Calculated properties

Cr1 Pb2 [No. 139]; DFT (LDA) (remark: not the ground state); density of states within about 0.2 eV of the Fermi energy 0.725 states/eV per atom; mean Fermi speed 5.532 10⁵ m/s; spin polarisation near the Fermi level 31.34 %; largest atomic spin magnetic moment 3.795 Bohr magnetons
Al3 N5 Sc2 [No. 44]; r2SCAN+SOC (remark: doubtful); CBM effective mass 0.84 mₑ
Au2CuSn [R3m], -1.5% biaxial strain in the (10-10) plane; DFT-PBEsol; density of states within about 0.2 eV of the Fermi energy 0.345 states/eV per atom; mean Fermi speed 9.464 10⁵ m/s; average in-plane stress (tensile positive) -0.331 GPa
Ca2 Cd1 I6 [No. 162]; r2SCAN+D3(BJ); theoretical bandgap energy 2.94 eV
Sc2 Te1 [No. 139], -3% (001) biaxial strain; DFT-r2SCAN; mean atomic volume 21.8 Å^3/atom
H2 O1 S1 Se2 Y2 [No. 6]; MACE-MPA-0 (machine-learned potential); ΔEf -1.60 eV/atom
Ba2IrZnN [P4/mmm]; N12; softest optical mode frequency at q = 0 (negative if unstable) -42.13 cm⁻¹
indium sulphide [No. 148]; DFT-r2SCAN; density 4.681 g cm⁻³; mean distance to the closest neighbouring atom 2.588 Å; cell length a 6.561 Å; c lattice constant 18.60 Å; average of the 6 shortest interatomic distances from the In site 2.639 Å; vs measured: In2S3 (I41/amd): density = 4.63 g/cm³
Cd5 Pt1 [No. 189]; PET-OMat-S (machine-learned potential); bulk modulus B 76 GPa
Mo1 S2 Se6 Ti2 W1 [No. 25], -1% (010) biaxial strain; r2SCAN+D3(BJ); first-shell W bond distance (max.) 2.523 Å; (010) out-of-plane strain 0.512 %
Ca2CuO3 [Immm], -1% biaxial strain in the (100) plane; DFT-PBEsol; softest optical mode frequency at q = 0 (negative if unstable) 166.4 cm⁻¹
Sc3TiAu4 [P4/mmm]; DFT-r2SCAN; net magnetic moment μ 0.17 μB/atom
Cs1 Na1 O1 [No. 129]; TPSS; ΔEf -1.08 eV/atom
cobalt digermanide [No. 225]; PBEsol+DMFT; maximum PM-phase persistent d-shell moment 0.079 Bohr magnetons; maximum instantaneous local moment of a d shell 1.331 Bohr magnetons; quasiparticle mass enhancement factor m*/mb 1.179
B2 In1 Mo4 P1 [No. 187]; r2SCAN+D3(BJ)+SOC; mean atomic volume 13.7 Å^3/atom
silver monofluoride [No. 194], -1.2% (0001) biaxial strain; PET-OMat-S (machine-learned potential); softest optical mode frequency at q = 0 (negative if unstable) 48.23 cm⁻¹